When an interstitial Si atom in alpha-Ge is calculated with DD-RSH-CAM, the nearest-neighbour distance dNN of Si (neighbour: Ge), charge 0 is 2.37 Å.

We ran r²SCAN+rVV10 on NH3 on chlorine-terminated monoclinic HfO2(-111) with terminal and bridging Cl densities of 2.3 and 6.9 per nm² (coverage 0.76 per nm², intact) (remark: not checked against measurements) and found that its adsorption energy, negative when adsorption is favourable is -0.67 eV.

We ran HSE06-D3(BJ)//r²SCAN+rVV10 with a ωB97M-V cluster correction on the reaction Cl(g) + H* → HCl(g) (abstraction by a radical) at a surface C atom at a step's edge on bilayer-stepped 4H-SiC(0001):H surface (2.62 nm² cell) (remark: not checked against measurements; other bonds change too) and found that its adsorption energy of the reactant before it reacts (negative values mean binding) is -0.16 eV, its reaction energy with both reactants and products at infinite separation is 0.02 eV, its energy of the adsorbed products relative to the separated reactants, before desorption is -0.21 eV and its product desorption energy is 0.22 eV.

We ran HISS on N on O's site with added H near the interface of amorphous Al2O3 on amorphous InGaZnO4 (2.7 Å into the amorphous InGaZnO4 from interface 2) (remark: one site in one model; shallow levels aren't counted; includes a wider rearrangement of the stack; its depth differs with its charge) and found that its stable charge state at the a-InGaZnO4 VBM is 4 e and its charge state of lowest formation energy at the conduction band minimum of amorphous InGaZnO4 is 0.00 e.

We ran r²SCAN+rVV10 on CH4 adsorbed on chlorinated rutile TiO2(110), with 2.6 terminal Cl and 2.6 bridging Cl per nm² (coverage 0.87 per nm², intact) and found that its adsorption-induced deformation energy of the surface is 0.02 eV, its E(adsorbate in adsorbed geometry) − E(relaxed free adsorbate) is 0.01 eV, its interaction energy between the distorted adsorbate and distorted surface is -0.35 eV, its nonlocal vdW term of the adsorption energy is -0.18 eV, its zero-point energy change upon adsorption (ΔZPE) is 0.04 eV and its ω_max of the adsorbate (harmonic) is 3153 cm-1.

When the gas-phase dissociation HfMe(OMe)⁺ → HfMe + OCH3⁺ (rearranged) is calculated with ωB97M-V//ωB97X-D3(BJ) (remark: not checked against measurements), the D(0 K) is 6.01 eV.

We ran rev-vdW-DF2 with spin-orbit coupling on an AbC BcA-stacked parallel SnSe2-on-HfSe2 heterobilayer (sites lettered from the bottom, anions in capitals, strained to a common lattice) (remark: not checked against measurements) and found that its absolute Γ-point VBM position (referenced to the vacuum above) is -5.699 eV, its share of the VBM partial charge density in layer 1 from the bottom is 97 %, its share of the VBM partial charge density in layer 2 from the bottom is 3 %, its E_CBM at M w.r.t. the vacuum above the top surface is -5.456 eV, its layer-resolved CBM weight (layer 1, numbered bottom to top) is 28 % and its layer-resolved CBM weight (layer 2, numbered bottom to top) is 72 %.

When an O vacancy near the amorphous Al2O3/β-Ga2O3(-201) interface (6.0 Å into the β-Ga2O3 from interface 2, at a site bonded to 4 Ga) is calculated with HISS (remark: one site in one model; shallow levels aren't counted), the stable charge with the Fermi level at the VBM of β-Ga2O3 is 2 e and the stable charge with the Fermi level at the CBM of β-Ga2O3 is 0.00 e.